When lanthanum-site beryllium in a-La0.4O0.6 is calculated with HSE06 hybrid DFT (remark: this method missed its lab check; a learned potential made the glass), the 1σ site-to-site variation in the vertical trap level above EV, charge state change 0 to -1 is 0.37 eV. We ran HSE06 hybrid DFT on yttrium-site molybdenum in a-Y0.4O0.6 (remark: this method missed its lab check; a learned potential made the glass) and found that its 1σ site-to-site variation in the vertical trap level above EV, charge state change -1 to 0 is 0.56 eV.